Q: What does r2SCAN-D4//ωB97X-D3(BJ) give for the gas-phase dissociative ionization e⁻ + GaH2(PH3) → GaH2⁺ + PH3 + 2 e⁻ (remark: not checked against measurements)?
A: The thermochemical threshold energy at 0 K is 7.76 eV.

Q: What does r2SCAN-D4//ωB97X-D3(BJ) give for Cl⁻ formation from gaseous HfCl3(OSiH3) by electron-induced ion-pair dissociation, leaving HfCl2(OSiH3)⁺ (remark: not checked against measurements)?
A: The thermochemical threshold energy at 0 K is 9.01 eV.